DFT results

[LC-ωPBE-D3(BJ)/SMD//B3LYP-D4] the aqueous cleavage of the Si-C bond of Si(CH3)(OH)2-CH3 (a cluster model of a low-k organosilicate) by acid hydrolysis with H3O⁺, 3 further explicit waters, etchant at 1 mol/L, dissociative path (remark: this method missed its lab check; probably too high, as the hydronium must stay beside the bond): G(reactant complex) − G(separated reactants) at 25 °C = 31.0 kJ/mol, Gibbs energy of the first transition state relative to the separated reactants (Si-C breaks and H transfer, 25 °C) = 165.0 kJ/mol, Gibbs energy of the reaction intermediate referenced to the infinitely separated reactants (after bond scission, with no group in its place, 25 °C) = 118.8 kJ/mol, ΔG(separated reactants → product complex) at 25 °C = -46.1 kJ/mol
[ωB97M-V/C-PCM//B3LYP-D4] aqueous-phase reaction of F⁻ with SiH(SiH3)2-SiH3 (Si cluster model) that breaks the Si-Si bond, explicit solvation by 3 further H2O, 1 mol dm⁻³ etchant, by an associative mechanism (remark: this method missed its lab check): G(reactant complex) − G(separated reactants) at 25 °C = 36.9 kJ/mol, relative free energy ΔG of the adduct IM1 at 25 °C (separated reactants taken as zero) = 52.9 kJ/mol, free energy of intermediate 2, with the bond cleaved and a new group on the centre, relative to the isolated reactants at 25 °C = 102.7 kJ/mol, G(TS3) − ΣG(isolated reactants) for Si–O bond making with H transfer at 25 °C = 103.0 kJ/mol, ΔG(separated reactants → product complex) at 25 °C = -19.5 kJ/mol